r2SCAN+D3(BJ)-ATM run on (100)-oriented TaHfGe surface (space group I4/mmm, No. 139), d_slab = 7.7 Å finished: calculated energy band gap = 0.00 eV
PBEsol run on Mg2RuFeO6 (space group R3), neutral Mg vacancy (site 1 of 2), 40-atom cell (remark: doubtful) finished: net spin magnetic moment per cell = 6 μ_B, largest on-site spin moment = 2.842 μ_B
r2SCAN run on Zn4HgCd3S8 (space group Pm, No. 6), point defect V_Cd^{0} (site 1 of 3), 32-atom supercell, referenced to the pure elements finished: formation energy = 4.12 eV
MGGAC run on Mg5Rh6Bi, (010) film, about 13 Å thick ({110} on the underlying cubic axes), with Cd for the outermost Mg (remark: doubtful) finished: DOS within ~0.2 eV of EF = 0.426 states/eV per atom